At the r2SCAN level, Bi on Si's site next to Se on Si's site in diamond cubic Si in Fd-3m (net spin 0 μB at charge +1 and 1 μB at charge 0) (remark: it has rearranged away from the named sites; from an extrapolated curve; such barriers missed their lab check, and real ones can be far lower) shows a classical barrier to electron trapping by the defect in charge state +1, from configuration-coordinate curves of 0.05 eV.